{"compound": "BaGaSbF", "space_group": "P4/nmm", "method": "r2SCAN+rVV10", "lightness in the CIE L*a*b* color space": 70, "a* coordinate in CIELAB color space": -8, "b* value": 12, "C* (CIELAB color)": 14}
{"compound": "RhAl₆Si₂", "space_group": "#189", "method": "DFT-r2SCAN", "lightness in the CIE L*a*b* color space": 85, "a* coordinate in CIELAB color space": 0.00, "b* value": -3, "C* (CIELAB color)": 3}
{"compound": "NbW5Mo2", "space_group": "I4/mmm", "method": "DFT-r2SCAN", "lightness in the CIE L*a*b* color space": 80, "a* coordinate in CIELAB color space": 1, "b* value": 2, "C* (CIELAB color)": 2}
{"compound": "BaZnGaGe2", "space_group": "I-4m2", "method": "DFT-r2SCAN", "lightness in the CIE L*a*b* color space": 82, "a* coordinate in CIELAB color space": -2, "b* value": 1, "C* (CIELAB color)": 3}
{"compound": "PdSbSe3", "space_group": "P21/m", "method": "r2SCAN+rVV10", "lightness in the CIE L*a*b* color space": 78, "a* coordinate in CIELAB color space": -2, "b* value": 3, "C* (CIELAB color)": 4}
{"compound": "MgHfB4", "space_group": "P6/mmm", "method": "DFT-r2SCAN", "lightness in the CIE L*a*b* color space": 66, "a* coordinate in CIELAB color space": 3, "b* value": 0.00, "C* (CIELAB color)": 3}
{"compound": "NiRuGe", "space_group": "#8", "method": "DFT-r2SCAN", "lightness in the CIE L*a*b* color space": 80, "a* coordinate in CIELAB color space": 0.00, "b* value": 5, "C* (CIELAB color)": 5}
{"compound": "Ba₂CaPt₄Ga₃", "space_group": "#115", "method": "DFT-r2SCAN", "lightness in the CIE L*a*b* color space": 75, "a* coordinate in CIELAB color space": 2, "b* value": 12, "C* (CIELAB color)": 12}